Simulation summary

According to HSE06 hybrid DFT, an In atom (bonded to 5 O at 2.08 to 2.26 Å; 2.7 Å from the defect's centre; 0.8 Å into the bixbyite In2O3 from the interface) at an O vacancy with added F (charge +1; 1.4 Å into the amorphous Al2O3 from the interface) in a stack of amorphous Al2O3 on cubic bixbyite In2O3(001) (remark: one small model of the interface) has an IAO atomic charge of indium in the electronic ground state of 1.28 e.